Simulation summary

We ran r2SCAN meta-GGA on LuSc3Ni2Ga2 (space group I4mm) and found that its volume per atom is 17.8 Å³/atom.
When HfTaSi (space group P4/mbm) is calculated with BEEF-vdW, the volume per atom is 17.3 Å³/atom.
When La4Al2O (space group I4/mmm) is calculated with r2SCAN+D3(BJ), the volume per atom is 28.4 Å³/atom.
We ran DFT (PBEsol) on Hf2Mo3Ge4 (space group P21/c) and found that its volume per atom is 16.1 Å³/atom.
When ZrCuGa (space group F-43m) is calculated with r2SCAN meta-GGA, the volume per atom is 17.6 Å³/atom.
When Mn6Fe4CoGe (space group Amm2) is calculated with DFT (PBEsol), the volume per atom is 11.0 Å³/atom.
We ran PET-OMAD-S (machine-learned potential) on Mg2Pt (space group I4/mcm) and found that its volume per atom is 18.6 Å³/atom.
When InAl2C (space group C2/m) is calculated with vdW-DF2, the volume per atom is 17.3 Å³/atom.